{"formula": "zircon (ZrSiO4)", "case": "Ta dopant on a Zr site", "xc": "r2SCAN with HSE06 band edges", "remark": "spin-orbit coupling matters here, and is left out; less sure for a partly filled d or f shell; the host's gap may be too narrow; this method missed its lab check", "donor level (+1/0) above Ev [eV]": 4.82, "donor level (+1/0) below Ec [eV]": 1.63}
{"formula": "Al3 Ru2", "sg": "No. 139", "case": "Ni diffusion via vacancies, on Al's site, paired with a vacancy of Al, rich limits set by the pure elements or spontaneous vacancies, ignoring other compounds", "xc": "RPBE on r2SCAN geometries", "remark": "the same calculation in r2SCAN missed its lab check; an upper bound; diffusion in real samples may be far faster", "activation energy for diffusion including vacancy formation in the ruthenium-rich limit [eV]": 2.50, "activation energy for diffusion including vacancy formation in the aluminum-rich limit [eV]": 3.62}
{"formula": "bare Ta(110) surface", "case": "surface Ta atom (bonded to 2 H and 10 Ta; level with the adsorbate-free surface's top heavy atom; one of 2 alike) beside reacted SiH3(NiPr2) (split into C6H14NSi (on Ta) and 3 × H (on Ta)), coverage 0.81 per nm²", "xc": "RPBE ΔSCF on r2SCAN+rVV10 geometries", "remark": "its lab check passed, but had no case like this; other products may be lower", "BE(Ta 4f7/2) relative to the Fermi edge with single-line experimental calibration [eV]": 22.03, "tantalum 4f7/2 core-electron binding energy shift (ΔCEBE) from the same level in the substrate [eV]": 0.46}
{"formula": "nitrogen interstitial close to the SiO2/Si3N4 interface", "case": "1.3 Å into the amorphous Si3N4 from interface 1, bonded to 1 N + 1 Si at charge +1, bonded to 1 N + 2 Si at charge -1", "xc": "TASK", "remark": "one site in one model; the glass itself may hold the carrier; the same calculation in HSE06 missed its lab check", "Fermi level above the amorphous Si3N4 VBM at which charge states +1 and 0 have equal formation energy [eV]": 0.16}
{"formula": "ScF3(100) at its fivefold site", "case": "reaction Sc(dmae)2* + F* → Sc vacancy + ScF(dmae)2(g) (dmae = 2-dimethylaminoethoxide) at a top Sc atom (originally bonded to 5 F), 1.62 nm² cell", "xc": "HSE06-D3(BJ)//r2SCAN+rVV10", "remark": "not checked against measurements; a state may be metastable; includes a rearrangement of the surface; the vacancy's form may be peculiar to r2SCAN+rVV10", "desorption energy of the etching product [eV]": 6.34}
{"formula": "gaseous imidazole", "case": "C atom (bonded to H, C and N; the higher in binding energy of 2 such), isolated molecule", "xc": "CCSD(T) with a fixed core hole on r2SCAN+rVV10 geometries", "ΔBE(C 1s) vs. gas-phase CH4 (reference C bonded to 4 H) [eV]": 0.45}
{"formula": "reaction Ir(EtCp)(chd)* → Ir(cyclo[C(CHCH3)CHCHCHCH])(chd)* + H* on Ir(211) precovered with 7.7 CO per nm²", "case": "1.82 nm² cell, chd: 1,3-cyclohexadiene", "xc": "RPBE//rev-vdW-DF2", "remark": "the barrier may be far too high, as the path may not begin at the reactant's lowest pose; the clean surface's value is doubtful; it binds differently on the clean surface", "change in apparent activation energy relative to the clean surface, both measured from the gas phase [eV]": 6.49}
{"formula": "additional yttrium atom in the amorphous Ta40W35Si25 matrix", "case": "relaxed from the largest voids, mean over sites", "xc": "DFT (r2SCAN)", "remark": "a learned potential made the glass", "Bader effective charge of Y at its stable site, positive for electron loss [e]": 1.33, "volume enclosed by the zero-flux surfaces around Y at its equilibrium site [Å³]": 13.9, "magnetic moment of Y at rest [μB]": 0, "first-neighbour distance of the Y atom at its local energy minimum [angstrom]": 2.67}
{"formula": "β-Si3N4(0001) with 6.0 F and 6.0 NH per nm²", "case": "ligand transfer F* + AlCl(CH3)2 → CH3* + AlFCl(CH3), which hands CH3 to a top Si atom (originally bonded to 3 N and 1 F), 1.50 nm² cell", "xc": "transition-state theory on ωB97M-V//r2SCAN+rVV10 with a CCSD(T) cluster correction", "remark": "r2SCAN+rVV10 missed its lab check on barriers; a higher saddle may lie on the way", "log10 of the gas-surface reaction rate per open site in s⁻¹ at 1 Torr and 150 °C, gas phase as the initial state": -13.5, "log10 of the gas-surface reaction rate per open site in s⁻¹ at 1 Torr and 250 °C, gas phase as the initial state": -11.2, "log10 of the gas-surface reaction rate per open site in s⁻¹ at 1 Torr and 350 °C, gas phase as the initial state": -9.6, "log10(k/s⁻¹) from the adsorbed state at 150 °C": -11.1, "log10(k/s⁻¹) from the adsorbed state at 250 °C": -6.8, "log10(k/s⁻¹) from the adsorbed state at 350 °C": -3.9}
{"formula": "aqueous-phase H2O2 oxidation of the Si(OH)3-SiH(SiH3)2 cluster model of Si at its Si-Si bond", "case": "3 further explicit waters, etchant at 1 mol/L, an alternative to the lowest path found, multistep oxidation", "xc": "LC-ωPBE-D3(BJ)/SMD//B3LYP-D4", "remark": "this method missed its lab check", "Gibbs free energy barrier at 25 °C (largest rise from the reactants or any preceding minimum) [kJ mol⁻¹]": 132.0}
{"formula": "amorphous ternary oxide containing indium and zinc in a mole ratio of 5 to 1", "case": "In atom (neighbours O at 2.06, 2.18 and 2.18 Å; H at 1.71 Å; nearest metal In at 3.39 Å; 1.71 Å from the defect) at interstitial H (charge -1; as H on metal; nearest metals In at 1.7 Å, In at 2.5 Å, In at 3.1 Å, In at 3.3 Å and In at 3.4 Å)", "xc": "HSE06 on r2SCAN geometries", "remark": "such values missed their lab check, which had only other elements; a learned potential made the glass; usually not the lowest form at this charge; includes a lasting rearrangement of the glass", "¹¹⁵In quadrupole coupling C_Q (eQV_zz/h) [MHz]": -502, "η (EFG)": 0.08}
{"formula": "(-111)-oriented monoclinic HfO2 after surface hydroxylation (2.3 × 10¹⁴ terminal and 2.3 × 10¹⁴ bridging OH groups/cm²)", "case": "O atom (in C8H19HfO3; bonded to H and Hf, and to Hf of the surface) of the adsorbed product of the step O-Hf(OtBu)3* + H2O → O-Hf(OH)(OtBu)2* + tBuOH (earlier: Hf(OtBu)4 binds at O-H and loses OtBu as tBuOH), coverage 0.76 per nm²", "xc": "HSE06 ΔSCF on r2SCAN+rVV10 geometries", "remark": "its lab check passed, but had no case like this; the product may have lower forms", "O 1s BE (vs. E_vac of the adsorbate-free surface, one-point calibration to experiment) [eV]": 537.39, "oxygen 1s core-electron binding energy shift (ΔCEBE) from the same level in the substrate [eV]": 2.19}
{"formula": "amorphous 2:1:3 indium-gallium-zinc oxide", "case": "O atom (bonded to 2 In, 1 Ga and 1 Zn; 3.40 Å from the defect) at an O vacancy (charge 0; the missing O was bonded to 3 In and 1 Zn; nearest metals In at 1.7 Å, Zn at 1.9 Å, In at 2.5 Å, In at 2.6 Å and In at 3.2 Å)", "xc": "DFT (r2SCAN)", "remark": "not checked against measurements; a learned potential made the glass; includes a lasting rearrangement of the glass; with the core hole its sign may differ", "O 1s BE shift (initial state only) vs. mean O BE of the defect-free film [eV]": 0.81, "initial-state chemical shift of the O 1s XPS binding energy from the same atom's defect-free value [eV]": 0.12}
{"formula": "amorphous-phase GeSe2", "case": "one NH3 molecule, at one cell's bottleneck, centred 2.26 Å from the nearest atom of the undisturbed glass, closest contact H to Se 2.66 Å", "xc": "r2SCAN on r2SCAN+rVV10 geometries", "remark": "not checked against measurements; a learned potential made the glass; one of the path's saddles is unconfirmed, so the barrier may be too low; a lower path may be missing", "bottleneck energy of the easiest permeation path through the glass, relative to the permeant in vacuum [eV]": 0.54, "activation energy for diffusion, from the most stable site to the top of the easiest path through the glass [eV]": 1.11}
{"formula": "alpha-Al2O3", "sg": "R-3c", "case": "Zn on Al's site next to Zn on Al's site, charge +1, spin 3/2, about C1 symmetry, nucleus: O with 2 Al at 1.87 to 1.95 Å and 2 Zn at 1.99 to 2.05 Å, with the most spin", "xc": "hybrid DFT (HSE06)", "remark": "the ground state is unsure", "¹⁷O hyperfine coupling (Axx + Ayy + Azz)/3 [MHz]": -6.20, "axial component of the ¹⁷O hyperfine tensor, (A∥ − A_iso)/2 [MHz]": -23.3, "nuclear quadrupole coupling constant of ¹⁷O [MHz]": -9.26, "quadrupole asymmetry parameter": 0.40, "spin density integrated over the atom's Voronoi cell [electrons]": 0.436, "PAW-sphere s spin population of the atom [electrons]": 0.006}
{"formula": "gallium nitride", "case": "Al dopant on a Ga site next to a Mn dopant on a Ga site, charge -1, spin 5/2, about C1 symmetry, nucleus: Ga with 4 N at 1.91 to 1.96 Å, 3.18 Å from the atom with the most spin", "xc": "PBEsol on HSE06 geometries", "nuclear quadrupole coupling constant (NQCC) of gallium-69 [MHz]": -9.83, "spin density integrated over the atom's Voronoi cell [electrons]": 0.010}